DFT results

formula, symmetry, case, method, remark, result
HfRh4Ag2Si, P4/mmm, on the lattice of HfRh4Zn2Si, MACE-MPA-0 (machine-learned potential), -, c44 106.3 GPa; ν_VRH 0.390; longitudinal wave velocity of the polycrystalline aggregate 5.546 km s⁻¹; v_t (polycrystal) 2.352 km s⁻¹; Debye temperature derived from elastic moduli 326.6 K
Co3Ni5, I-4m2, -, MACE-MPA-0 (machine-learned potential), -, c44 148.1 GPa; ν_VRH 0.283; longitudinal wave velocity of the polycrystalline aggregate 6.459 km s⁻¹; v_t (polycrystal) 3.554 km s⁻¹; Debye temperature derived from elastic moduli 530.9 K
Sc5Zn4Al, P4/mmm, -, PET-MAD-S 1.6 (machine-learned potential), -, c44 61.94 GPa; ν_VRH 0.247; longitudinal wave velocity of the polycrystalline aggregate 5.356 km s⁻¹; v_t (polycrystal) 3.104 km s⁻¹; Debye temperature derived from elastic moduli 386.1 K
Hf₃Sb₄ (hafnium antimonide), "I4/mmm, no. 139", -, PET-OMAD-S (machine-learned potential), -, c44 62.71 GPa; ν_VRH 0.234; longitudinal wave velocity of the polycrystalline aggregate 3.849 km s⁻¹; v_t (polycrystal) 2.267 km s⁻¹; Debye temperature derived from elastic moduli 265.9 K
TlGaF₆ (thallium gallium fluoride), "R-3, no. 148", -, SevenNet-0 (machine-learned potential), -, c44 34.20 GPa; ν_VRH 0.170; longitudinal wave velocity of the polycrystalline aggregate 3.140 km s⁻¹; v_t (polycrystal) 1.981 km s⁻¹; Debye temperature derived from elastic moduli 264.8 K
yttrium niobate (YNbO₄), "I4₁/amd, no. 141", -, MACE-MPA-0 (machine-learned potential), -, c44 10.18 GPa; ν_VRH 0.396; longitudinal wave velocity of the polycrystalline aggregate 5.981 km s⁻¹; v_t (polycrystal) 2.483 km s⁻¹; Debye temperature derived from elastic moduli 337.4 K
Zn₃MgSTe₃, "R3m, no. 160", -, PET-OMat-S (machine-learned potential), -, c44 17.44 GPa; ν_VRH 0.304; longitudinal wave velocity of the polycrystalline aggregate 3.828 km s⁻¹; v_t (polycrystal) 2.032 km s⁻¹; Debye temperature derived from elastic moduli 221.9 K
ZrNiGe, P4/nmm, -, MACE-MPA-0 (machine-learned potential), -, c44 79.60 GPa; ν_VRH 0.281; longitudinal wave velocity of the polycrystalline aggregate 5.680 km s⁻¹; v_t (polycrystal) 3.134 km s⁻¹; Debye temperature derived from elastic moduli 411.9 K
Ge₆Si₃C, "I-4m2, no. 119", -, PET-OMat-S (machine-learned potential), -, c44 64.33 GPa; ν_VRH 0.220; Vickers hardness (empirical model) 7.967 GPa; longitudinal wave velocity of the polycrystalline aggregate 5.785 km s⁻¹; v_t (polycrystal) 3.467 km s⁻¹; Debye temperature derived from elastic moduli 419.8 K
CoRh4Ni2Cu, P4mm, on the lattice of CoPt4Ni2Cu, PET-OMat-S (machine-learned potential), -, c44 101.1 GPa; ν_VRH 0.285; longitudinal wave velocity of the polycrystalline aggregate 4.847 km s⁻¹; v_t (polycrystal) 2.658 km s⁻¹; Debye temperature derived from elastic moduli 370.7 K
intermetallic Fe₂Pd₇, "P-31m, no. 162", -, MACE-MPA-0 (machine-learned potential), -, c44 59.00 GPa; ν_VRH 0.333; longitudinal wave velocity of the polycrystalline aggregate 4.776 km s⁻¹; v_t (polycrystal) 2.392 km s⁻¹; Debye temperature derived from elastic moduli 324.8 K
TiWMoSe6, P3m1, -, rVV10, -, c44 12.06 GPa; ν_VRH 0.262
NaAg2LaP2, P-3m1, -, PET-OMAD-S (machine-learned potential), -, c44 24.57 GPa; ν_VRH 0.224; longitudinal wave velocity of the polycrystalline aggregate 3.953 km s⁻¹; v_t (polycrystal) 2.358 km s⁻¹; Debye temperature derived from elastic moduli 283.4 K
intermetallic Pd₅Sn₂, "P4/mmm, no. 123", -, MACE-MPA-0 (machine-learned potential), -, c44 61.13 GPa; ν_VRH 0.351; longitudinal wave velocity of the polycrystalline aggregate 4.165 km s⁻¹; v_t (polycrystal) 1.996 km s⁻¹; Debye temperature derived from elastic moduli 255.5 K
LuCuHgAs₂ (lutetium copper mercury arsenide), "P3m1, no. 156", -, PET-MAD-S 1.6 (machine-learned potential), -, c44 22.51 GPa; ν_VRH 0.311; longitudinal wave velocity of the polycrystalline aggregate 3.404 km s⁻¹; v_t (polycrystal) 1.783 km s⁻¹; Debye temperature derived from elastic moduli 212.3 K
intermetallic Sc₂Pd₄ZnIn, "R-3m, no. 166", -, PET-OMAD-S (machine-learned potential), -, c44 22.32 GPa; ν_VRH 0.400; longitudinal wave velocity of the polycrystalline aggregate 4.297 km s⁻¹; v_t (polycrystal) 1.756 km s⁻¹; Debye temperature derived from elastic moduli 233.7 K
Y₂CoNi₃Si₄ (yttrium cobalt nickel silicide), "P-4m2, no. 115", -, PET-OMat-S (machine-learned potential), -, c44 89.50 GPa; ν_VRH 0.297; longitudinal wave velocity of the polycrystalline aggregate 6.150 km s⁻¹; v_t (polycrystal) 3.302 km s⁻¹; Debye temperature derived from elastic moduli 447.5 K
Pb₃BeTe₃S, "R3m, no. 160", -, PET-OMAD-S (machine-learned potential), -, c44 2.88 GPa; ν_VRH 0.398; longitudinal wave velocity of the polycrystalline aggregate 2.475 km s⁻¹; v_t (polycrystal) 1.020 km s⁻¹; Debye temperature derived from elastic moduli 106.9 K
KUF6, R-3, -, SevenNet-l3i5 (machine-learned potential), -, c44 4.45 GPa; ν_VRH 0.313; longitudinal wave velocity of the polycrystalline aggregate 2.112 km s⁻¹; v_t (polycrystal) 1.101 km s⁻¹; Debye temperature derived from elastic moduli 139.6 K
intermetallic FeCoGa, "P6₃/mmc, no. 194", -, MACE-MPA-0 (machine-learned potential), -, c44 24.17 GPa; ν_VRH 0.358; longitudinal wave velocity of the polycrystalline aggregate 5.407 km s⁻¹; v_t (polycrystal) 2.541 km s⁻¹; Debye temperature derived from elastic moduli 369.4 K
calcium orthostannate (Ca₂SnO₄), "I4/mmm, no. 139", external pressure of 16 GPa, r2SCAN meta-GGA, -, c44 73.21 GPa; v_t (polycrystal) 4.281 km s⁻¹; Debye temperature derived from elastic moduli 613.4 K
GaBiTe₂ (gallium bismuth telluride), "R-3m, no. 166", -, DFT-LDA, -, c44 53.38 GPa; ν_VRH 0.210; longitudinal wave velocity of the polycrystalline aggregate 3.432 km s⁻¹; v_t (polycrystal) 2.078 km s⁻¹; Debye temperature derived from elastic moduli 221.5 K
Sc₂Pb₂S₃Po₂, "P-3m1, no. 164", -, rVV10, -, c44 7.22 GPa; ν_VRH 0.375
BaYPb, I4/mmm, -, PET-MAD-S 1.6 (machine-learned potential), -, c44 18.57 GPa; ν_VRH 0.241; longitudinal wave velocity of the polycrystalline aggregate 3.067 km s⁻¹; v_t (polycrystal) 1.791 km s⁻¹; Debye temperature derived from elastic moduli 176.3 K
Cu6TaVTe8, P-4m2, -, MACE-MPA-0 (machine-learned potential), -, c44 21.68 GPa; ν_VRH 0.213; longitudinal wave velocity of the polycrystalline aggregate 2.985 km s⁻¹; v_t (polycrystal) 1.802 km s⁻¹; Debye temperature derived from elastic moduli 197.7 K
double perovskite ReCdBa₂O₆, -, -, DFT (PBEsol), -, c44 48.58 GPa; largest local magnetic moment (spin contribution) 0.482 μ_B; ν_VRH 0.324; longitudinal wave velocity of the polycrystalline aggregate 5.139 km s⁻¹; v_t (polycrystal) 2.623 km s⁻¹; Debye temperature derived from elastic moduli 360.9 K
Cs₄RbKP₂ (cesium rubidium potassium phosphide), "P-6m2, no. 187", -, PET-MAD-S 1.6 (machine-learned potential), -, c44 5.92 GPa; ν_VRH 0.344; longitudinal wave velocity of the polycrystalline aggregate 2.304 km s⁻¹; v_t (polycrystal) 1.123 km s⁻¹; Debye temperature derived from elastic moduli 107.1 K
Zn₂Cd₃SSe₄, "R3m, no. 160", -, Stillinger-Weber (force field), -, c44 26.53 GPa; ν_VRH 0.276; longitudinal wave velocity of the polycrystalline aggregate 4.361 km s⁻¹; v_t (polycrystal) 2.427 km s⁻¹; Debye temperature derived from elastic moduli 275.1 K
Na2MgH4, I4/mmm, -, MACE-MPA-0 (machine-learned potential), -, c44 22.97 GPa; ν_VRH 0.244; longitudinal wave velocity of the polycrystalline aggregate 7.078 km s⁻¹; v_t (polycrystal) 4.117 km s⁻¹; Debye temperature derived from elastic moduli 586.6 K
CaPS₃, "R-3, no. 148", -, PET-OMat-S+D3(BJ) (machine-learned potential), -, c44 11.09 GPa; ν_VRH 0.253
YSc₄GaN₆ (yttrium scandium gallium nitride), "P3m1, no. 156", -, MACE-MPA-0 (machine-learned potential), -, c44 110.5 GPa; ν_VRH 0.229; longitudinal wave velocity of the polycrystalline aggregate 8.299 km s⁻¹; v_t (polycrystal) 4.918 km s⁻¹; Debye temperature derived from elastic moduli 714.4 K
Co3CuAl3, R3m, -, EAM (force field), doubtful: it relaxed to a cell whose proportions differ from the given one's by over 8%, c44 35.48 GPa; ν_VRH 0.316; longitudinal wave velocity of the polycrystalline aggregate 4.930 km s⁻¹; v_t (polycrystal) 2.557 km s⁻¹; Debye temperature derived from elastic moduli 358.4 K